DFT results

[r²SCAN+rVV10] Nb2O5 [Pmmn], +2.25% biaxial strain in the (010) plane, other dimensions held: directional harmonic mean hole mass ⟨1/mh*⟩⁻¹ = 2.196 m0
[DFT (r2SCAN)] SrCaSn2O6 [Fm-3m, #225], pressurized to 7.5 GPa: unit-cell parameter a = 7.983 angstrom, crystal density = 6.020 g/cm3, average nearest-neighbour interatomic distance = 2.161 angstrom, minimum first-shell coordination distance d_min of Ca = 2.822 angstrom, longest Ca bond length in the first coordination shell = 2.822 angstrom, volumetric strain = -3.957 %
[DFT-PBEsol] Au3In2Sn [C2/m, #12]: electronic DOS in a window of about ±0.2 eV centered on the Fermi energy = 0.296 states/eV per atom
[DFT-PBE] Co4Ag3Al7 [P3m1, #156], keeping the Co4Cu3Al7 lattice (remark: doubtful): total magnetic moment per atom = 0.2 μB/atom
[PBE+D3(BJ)] SnAsBr [P3m1, #156]: formation enthalpy = -0.3 eV atom⁻¹
[r²SCAN+D3(BJ)] CdSSe4 [Pmn2_1, #31], uniaxial strain ε = +1.6% along [100]: longest Se bond length in the first coordination shell = 2.923 angstrom, average Poisson strain = -0.486 %
[DFT-PBEsol] TiPO4 [Cmcm, #63], biaxial ε∥ = +1%, (010) plane: strain energy = 1.499 meV atom⁻¹, average in-plane stress (tensile positive) = 2.522 GPa
[PET-MAD-S 1.6 (machine-learned potential)] K3Li3PAs [R3m, #160], biaxial ε∥ = +1.6%, (0001) plane: volume per atom = 28 Å3/atom
[DFT-PBEsol] Li2WO4 [Fd-3m], +2.4% biaxial strain in the (001) plane, other dimensions held (remark: without LO-TO splitting): highest-frequency Γ mode without LO–TO splitting = 912 1/cm
[DFT (r2SCAN)] Sn2WSiO8 [R3m, #160]: formation enthalpy = -1.9 eV atom⁻¹
[PBE+D3(BJ)] Ag4FCl3 [P4/mmm, #123]: directional harmonic mean hole mass ⟨1/mh*⟩⁻¹ = 0.675 m0
[DFT (r2SCAN)] In4Sb3P [P-43m, #215]: unit-cell parameter a = 6.392 angstrom, crystal density = 5.439 g/cm3, average nearest-neighbour interatomic distance = 2.697 angstrom
[PBE+D3(BJ)] NaH [Fm-3m, #225], uniaxial strain ε = +1.2% along [001]: average electron effective mass = 0.47 m0
[rSCAN] K2PdC2 [P-3m1, #164]: volume per atom = 24 Å3/atom
[MACE-MPA-0 (machine-learned potential)] ThPt2 [Fd-3m, #227]: isotropic shear modulus μ (Hill approximation) = 39.98 GPa, Hill-averaged Young's modulus = 111.4 GPa, elastic stiffness coefficient c11 = 208.6 GPa, elastic stiffness coefficient c12 = 154.7 GPa, elastic stiffness coefficient c44 = 52.05 GPa, ν (Hill average) = 0.393
[DFT (LDA)] IrNbS [Pmn2_1, #31]: formation enthalpy = -0.5 eV atom⁻¹